{"formula": "Ir_6/m-ZrO2(-111) (clean surface)", "case": "lowest in energy among the flat-lying isomers", "xc": "r2SCAN+rVV10", "shortest Ir-Ir distance within the cluster [Å]": 2.33, "shortest distance to a surface O atom [Å]": 1.91, "net Bader charge on the cluster [e]": -0.20, "net Hirshfeld spin moment on the cluster [μB]": 1.9, "adhesion energy against the free cluster frozen in this shape (positive if bound) [eV]": 8.72}